DFT results

When CoAu4Ni2Cu (space group P4mm) is calculated with r²SCAN (remark: doubtful), the average volume per atom is 14.3 A^3/atom. We ran HSE06 on orthorhombic MnMg₂Se₃ (space group Imm2, No. 44) (pressure: 2 GPa) and found that its net magnetic moment μ is 0.83 μB/atom.